hexagonal Mg$_3$BeFe$_8$O$_{16}$ (space group P6$_3$mc) was studied in r²SCAN, where its modulus of rigidity (G) equals 80 GPa and its E equals 210 GPa.